Calculated properties

| formula | case | theory | remark | result |
|---|---|---|---|---|
| the aqueous equilibrium [Cu(H2O)6]²⁺ + C6H15NO3 ⇌ [Cu(C6H15NO3)(H2O)]²⁺ + 5 H2O | ligand, in any protonation state: triethanolamine | r2SCAN-D4/SMD//B3LYP-D4 with 12 explicit outer waters | the same calculation in ωB97M-V/SMD missed its lab check; the method's mean absolute error on like measurements is 2.9 log units | decadic logarithm of the complexation constant at 25 °C 13.0 |
| binding of C4H2O4²⁻ to [Fe(H2O)6]³⁺ in water to give [Fe(C4H2O4)(H2O)4]⁺ and 2 H2O | ligand, in any protonation state: maleate | ωB97M-V/C-PCM//B3LYP-D4 with no outer waters | the same calculation in ωB97M-V/SMD missed its lab check | decadic logarithm of the complexation constant at 25 °C 38.3 |
| the aqueous equilibrium [Cr(C2H8N2)(H2O)4]³⁺ + C2H8N2 ⇌ [Cr(C2H8N2)2(H2O)2]³⁺ + 2 H2O | ligand, in any protonation state: ethylenediamine | PBE0-D3(BJ)/SMD//B3LYP-D4 with 12 explicit outer waters | the same calculation in ωB97M-V/SMD missed its lab check; the method's mean absolute error on like measurements is 3.3 log units; a structure keeps a stray imaginary mode | decadic logarithm of the complexation constant at 25 °C 11.0 |
| reaction [Pb(C2H3O2)(H2O)3]⁺ + C2H3O2⁻ ⇌ [Pb(C2H3O2)2(H2O)] + 2 H2O in aqueous solution | ligand, in any protonation state: acetate | DLPNO-CCSD(T)/CBS//B3LYP-D4 plus ωB97M-V/SMD solvation with no outer waters | the same calculation in ωB97M-V/SMD missed its lab check; the method's mean absolute error on like measurements is 9.5 log units | decadic logarithm of the complexation constant at 25 °C 8.3 |
| reaction [Ti(H2O)6]³⁺ + HPO4²⁻ ⇌ [Ti(H2PO4)(OH)(H2O)4]⁺ + H2O in aqueous solution | ligand, in any protonation state: phosphate | LC-ωPBE-D3(BJ)/SMD//B3LYP-D4 with no outer waters | the same calculation in ωB97M-V/SMD missed its lab check; the method's mean absolute error on like measurements is 10.4 log units | decadic logarithm of the complexation constant at 25 °C 25.1 |
| aqueous equilibrium [Bi(SO4)(H2O)6]⁺ + SO4²⁻ ⇌ [Bi(SO4)2(H2O)6]⁻ | ligand, in any protonation state: sulfate | r2SCAN-D4/SMD//B3LYP-D4 with no outer waters | the same calculation in ωB97M-V/SMD missed its lab check; the method's mean absolute error on like measurements is 10.1 log units | decadic logarithm of the complexation constant at 25 °C 11.3 |
| substitution of NH3 for H2O in aqueous [Pb(NH3)2(H2O)3]²⁺ to form [Pb(NH3)3(H2O)2]²⁺ | - | r2SCAN-D4/SMD//B3LYP-D4 with 12 explicit outer waters | the same calculation in ωB97M-V/SMD missed its lab check; the method's mean absolute error on like measurements is 2.9 log units | decadic logarithm of the complexation constant at 25 °C 0.3 |
| reaction [Bi(C2H3N3)(H2O)7]³⁺ + C2H3N3 ⇌ [Bi(C2H3N3)2(H2O)6]³⁺ + H2O in aqueous solution | ligand, in any protonation state: 1,2,4-triazole | ωB97M-V/SMD//B3LYP-D4 with no outer waters | this method missed its lab check; the method's mean absolute error on like measurements is 9.3 log units | decadic logarithm of the complexation constant at 25 °C -0.2; standard Gibbs free energy of reaction at 25 °C 1.0 kJ/mol |
| [Sn(C3H4N2)(H2O)3]²⁺ + C3H4N2 = [Sn(C3H4N2)2(H2O)3]²⁺ (aqueous) | ligand, in any protonation state: pyrazole | PBE0-D3(BJ)/SMD//B3LYP-D4 with 12 explicit outer waters | the same calculation in ωB97M-V/SMD missed its lab check; the method's mean absolute error on like measurements is 3.3 log units; a structure keeps a stray imaginary mode | decadic logarithm of the complexation constant at 25 °C -1.1 |
| aqueous equilibrium [Hg(SO4)(H2O)5] + SO4²⁻ ⇌ [Hg(SO4)2(H2O)4]²⁻ + H2O | ligand, in any protonation state: sulfate | ωB97M-V/SMD//B3LYP-D4 with 12 explicit outer waters | this method missed its lab check; the method's mean absolute error on like measurements is 2.5 log units | decadic logarithm of the complexation constant at 25 °C -0.5; standard Gibbs free energy of reaction at 25 °C 2.7 kJ/mol |
| the aqueous equilibrium [Rh(H2O)6]³⁺ + C2H7NO ⇌ [Rh(C2H7NO)(H2O)4]³⁺ + 2 H2O | ligand, in any protonation state: ethanolamine | LC-ωPBE-D3(BJ)/SMD//B3LYP-D4 with no outer waters | the same calculation in ωB97M-V/SMD missed its lab check; the method's mean absolute error on like measurements is 10.4 log units; a structure keeps a stray imaginary mode | decadic logarithm of the complexation constant at 25 °C 19.8 |
| the aqueous equilibrium [Mn(C2H3O2)(H2O)4]⁺ + C2H3O2⁻ ⇌ [Mn(C2H3O2)2(H2O)3] + H2O | ligand, in any protonation state: acetate | PBE0-D3(BJ)/SMD//B3LYP-D4 with no outer waters | the same calculation in ωB97M-V/SMD missed its lab check; the method's mean absolute error on like measurements is 10.0 log units | decadic logarithm of the complexation constant at 25 °C 6.1 |